Computed values

We ran r2SCAN+rVV10 on a (110) slab of AgCuIn₂Te₂Se₂ (space group C2) (Ag termination above Se, from the bulk band edges) and found that its electron affinity is 4.8 eV. We ran r²SCAN on the (100) surface of MgZn3O4 (space group Pmn21) (ending in MgZnO2 over Zn2O2, from the bulk band edges) and found that its electron affinity is 3.8 eV.